{"formula": "amorphous HfO2 film surface with an areal OH density of 6.7/nm²", "case": "reaction HfCl4 → HfCl3* + Cl* at a full inhibitor layer of dichlorodimethylsilane (bound by SiMe2Cl2 + H* → SiC2H6Cl* + HCl; 3.3 per nm²), less one molecule per cell,, 1.19 nm² supercell, gas pressure 10 Pa", "xc": "transition-state theory on HSE06-D3(BJ)//r2SCAN+rVV10", "remark": "not checked against measurements; an unconfirmed saddle; one patch of a glass that a learned potential made; the product can fall back, so it assumes a further step that takes 1 s; with estimated vibrations", "log10(r_net / s⁻¹) per site at 150 °C, competing reactions neglected": 0.0, "log10(r_net / s⁻¹) per site at 250 °C, competing reactions neglected": -0.7, "log10(r_net / s⁻¹) per site at 350 °C, competing reactions neglected": -2.7}